DFT results

We ran transition-state theory on r2SCAN+rVV10 (no better than guessing on published processes) on the initial uptake of bis(ethylcyclopentadienyl)ruthenium after the inhibitor aniline (100 Pa; a layer with a one-molecule gap in each cell wherever it stays) on adsorbate-free Ru(0001) against model SiOCH (methylated a-SiO2, 2.8 Si-bound CH3 and 1.4 OH per square nanometre) (precursor partial pressure 10 Pa) (remark: this method missed its lab check on sticking probabilities; first steps on ideal surfaces, not a film's selectivity; one patch of a glass that a learned potential made; the slab may have a lower form; this approach missed its lab check on selectivity; uptake on Ru(0001) may be too high; uptake on SiOCH is rough) and found that its log10 of the Ru(0001)/SiOCH uptake rate ratio at 250 °C is 18.6 and its log10 of the Ru(0001)/SiOCH uptake rate ratio at 350 °C is 15.6.
When the gas-phase reaction Nb(OMe)5 → NbH(OMe)4 + HCHO is calculated with ωB97M-V//PBE0-D3(BJ) (remark: not checked against measurements; the saddle lies below the separated products), the enthalpy of activation at 298 K (one step) is 192.0 kJ/mol, the one-step free-energy barrier, ΔG‡, at T = 298 K and p = 1 bar is 190 kJ/mol, the one-step free-energy barrier, ΔG‡, at T = 500 K and p = 1 bar is 190 kJ/mol and the one-step free-energy barrier, ΔG‡, at T = 700 K and p = 1 bar is 190 kJ/mol.
When the reaction O-[C6H11]* + HfCl4 → O-HfCl3* + [C6H11]Cl at a full inhibitor layer of 3-hexyne (bound by hexyne + H* → C6H11*; 2.5 per nm²), less one molecule per cell, on amorphous HfO2 with 6.7 OH per nm² (1.19 nm² cell) is calculated with optB88-vdW//r2SCAN+rVV10 (remark: not checked against measurements; one patch of a glass that a learned potential made), the ETS − E(separated reactants) is -0.11 eV, the activation energy from the adsorbed state is 1.61 eV, the ΔE, separated reactants → adsorbed products is -0.89 eV and the energy of the separated products relative to the separated reactants is 0.12 eV.
We ran r2SCAN+rVV10 on the reaction Ge (adatom) + In (top layer) → Ge (top layer) + In (adatom) (an adatom's exchange into the top layer) on clean InN (10-10) (surface cell area 1.61 nm²) and found that its zero-point correction to the activation barrier is 0.00 eV and its ΔE_ZPE of the reaction is 0.01 eV.